First-principles data

Ti<sub>4</sub>C<sub>2</sub>SbP in No. 187 | PET-MAD-S 1.6 (machine-learned potential) | formation enthalpy -1.02 eV/atom